Computed values

Within r²SCAN+rVV10 shifted to the HSE06 gap, Cs3Rb3CdBr8 [R-3m] is found to have a refractive index extrapolated to infinite wavelength of 1.63, a high-frequency dielectric constant of 2.64, a 589 nm refractive index of 1.65, a Δn (long-wavelength limit) of 0.007, a double refraction for 589 nm light of 0.007 and an Abbe number of 33.

BaV2(P2O7)2 [C2/c] was studied in r²SCAN+U, where its 2p-projected electron count per O site in the occupied bands equals 5.0 and its mean energy of the filled oxygen 2p states measured from the valence band edge equals -4.55 eV.

CaRuIrGe2 [I-4m2] was studied in DFT-r2SCAN, where its Ir–Ge nearest-neighbor distance equals 2.43 Å, its Ru–Ge nearest-neighbor distance equals 2.43 Å and its Ca–Ge nearest-neighbor distance equals 3.26 Å.

Within DFT-r2SCAN, CsK2NpO4 [C2/m] is found to have an electron band mass of 1.20 m₀.

C9H16O4 [P-1] was studied in r²SCAN+rVV10, where its stiffness matrix element C24 equals 2.1 GPa, its stiffness matrix element C25 equals -1.9 GPa, its stiffness matrix element C26 equals 1.8 GPa, its stiffness matrix element C34 equals 3.6 GPa, its stiffness matrix element C35 equals -7.3 GPa and its stiffness matrix element C36 equals -3.4 GPa.

TcSO6F [P21/c] was studied in r²SCAN+rVV10 shifted to the HSE06 gap, where its refractive index extrapolated to infinite wavelength equals 1.93, its high-frequency dielectric constant equals 3.73, its 589 nm refractive index equals 1.99, its Δn (long-wavelength limit) equals 0.287, its double refraction for 589 nm light equals 0.328 and its Abbe number equals 20.

Within DFT-r2SCAN, Ba2NiPd3Sn4 [P-4m2] is found to have a density of states at the Fermi level of 0.58 per eV per atom.

Within r²SCAN+U, KBa2CoO4 [I4/mmm] is found to have an average Bader volume of K of 17.5 Å^3, an average Bader volume of Ba of 23.5 Å^3, an average Bader volume of Co of 12.4 Å^3 and an average Bader volume of O of 14.8 Å^3.

ZnCoSi2O6 [Pbca] was studied in DFT-HSE06, where its theoretical E_g^dir equals 4.98 eV.

BaCu2Zn2 [C2/c] was studied in DFT-r2SCAN, where its volume equals 21.2 Å³ per atom.

Within r²SCAN shifted to the HSE06 gap + SOC, Ba4Bi2S [C2/m] is found to have a refractive index extrapolated to infinite wavelength of 3.30, a high-frequency dielectric constant of 10.9, a 589 nm refractive index of 3.29, a Δn (long-wavelength limit) of 0.417, a double refraction for 589 nm light of 0.335 and a direct optical absorption onset E_onset at 1 μm⁻¹ of 0.57 eV.

Zr5TiCo6 [C2/m] was studied in DFT-r2SCAN, where its log-log slope of magnetic moment versus volume equals 3.77 and its bulk modulus equals 135 GPa.